Computed values

orthorhombic magnesium copper oxide MgCuO2 (Pmn21) | DFT (PBEsol) | near-Fermi-level density of states (DOS, window half-width ≈ 0.2 eV): 0.666 states/eV per atom | spin polarization around the Fermi energy: -50.05 % | highest spin magnetic moment among all atomic sites: 0.473 μB
(001) orthorhombic tantalum vanadium carbide Ta2VC3 surface (Immm), 18.5 Å thick film | DFT (PBEsol) | near-Fermi-level density of states (DOS, window half-width ≈ 0.2 eV): 0.517 states/eV per atom
(010) orthorhombic ordered W0.5Mo0.5 surface (Cmmm), 11.2 Å thick film | DFT (PBE) (remark: doubtful) | near-Fermi-level density of states (DOS, window half-width ≈ 0.2 eV): 0.748 states/eV per atom
NbC (niobium carbide), (001) film, thickness ~11 Å, Hf replacing the outermost Nb atoms | DFT (PBEsol) | near-Fermi-level density of states (DOS, window half-width ≈ 0.2 eV): 0.308 states/eV per atom